{"compound": "TlCa₂Cl₅", "space_group": "Cmcm", "method": "r2SCAN+rVV10", "bulk modulus B0 [GPa]": 22}
{"compound": "BaV₂O₆", "space_group": "C222", "method": "HSE", "calculated band gap [eV]": 4.3}
{"compound": "La₄Al₂O₉", "space_group": "P2₁/c", "method": "HSE", "calculated band gap [eV]": 5.8}
{"compound": "Ag2ZnSiTeSe3", "space_group": "Cm", "method": "r²SCAN", "electronic dielectric permittivity εel (r2SCAN meta-GGA)": 7.81}